DFT results

crystal  case  functional  remark  result
a-InGaZnO₄ model prepared by cooling at 3 K/ps  O atom (of those within 4 Å) whose 1s level changes most at an O vacancy holding one H (charge -1; with two electrons trapped on metals)  LAK on r²SCAN geometries  such values missed their lab check; a learned potential made the glass; some sites may ionize in a larger cell; some sites include a lasting rearrangement of the glass; most sites are probably less stable than at charge +1  ¹⁷O C_Q magnitude (mean of the 4 sites with 1 In and 2 Ga neighbors) 3.53 MHz; mean magnitude of the nuclear quadrupole coupling constant C_Q of ¹⁷O over the 6 sites bonded to 1 In, 1 Ga and 1 Zn 4.24 MHz
amorphous 5:1:6 indium-gallium-zinc oxide  O atom (of those within 4 Å) whose 1s level changes most at an O vacancy holding one H (charge +1)  HSE06 on r²SCAN geometries  such values missed their lab check; a learned potential made the glass; some sites include a lasting rearrangement of the glass  ¹⁷O C_Q magnitude (mean of the 7 sites with 1 In and 3 Zn neighbors) 2.73 MHz
amorphous In-Ga oxide (In:Ga = 1:2)  hydroxyl's O at interstitial H (charge +1)  HSE06 on r²SCAN geometries  such values missed their lab check; a learned potential made the glass; some sites aren't minima in HSE06; some sites include a lasting rearrangement of the glass  ¹⁷O C_Q magnitude (mean of the 10 sites with 1 In and 1 Ga neighbors) 6.58 MHz; ¹⁷O C_Q magnitude (mean of the 4 sites with 1 In and 2 Ga neighbors) 5.46 MHz
amorphous 1:3:6 indium-gallium-zinc oxide  O atom (of those within 4 Å) whose 1s level changes most at an O vacancy holding two H (charge 0)  HSE06 on r²SCAN geometries  such values missed their lab check; a learned potential made the glass; some sites include a lasting rearrangement of the glass  ¹⁷O NMR quadrupolar coupling magnitude abs(C_Q), averaged over 8 sites 4.21 MHz; minimum magnitude of the ¹⁷O quadrupolar coupling constant C_Q over 8 sites 2.50 MHz; maximum absolute nuclear quadrupole coupling constant C_Q of oxygen-17 among 8 sites 6.13 MHz; variability (1 SD) in the magnitude of the ¹⁷O QCC (C_Q) across 8 sites 1.30 MHz
amorphous 4:1:1 indium-gallium-zinc oxide  O atom (of those within 4 Å) whose 1s level changes most at an O vacancy (charge 0)  HSE06 on r²SCAN geometries  such values missed their lab check; a learned potential made the glass; some sites may ionize in a larger cell; some sites aren't minima in HSE06; some sites include a lasting rearrangement of the glass  mean ¹⁷O abs(C_Q), 3 sites bonded to 3 In 5.12 MHz; ¹⁷O C_Q magnitude (mean of the 3 sites with 3 In and 1 Zn neighbors) 3.11 MHz; mean ¹⁷O abs(C_Q), 6 sites bonded to 4 In 2.48 MHz